{"formula": "clean W(110)", "case": "reaction FC6H4NH2 → C6H5FN* + H* (by C-H scission), 1.13 nm² supercell", "xc": "r2SCAN+rVV10", "partial charge of the reacting W atom at the transition state from Bader analysis [e]": 0.33, "partial charge of the reacting C atom at the transition state from Bader analysis [e]": -0.46, "partial charge of the reacting H atom at the transition state from Bader analysis [e]": -0.13}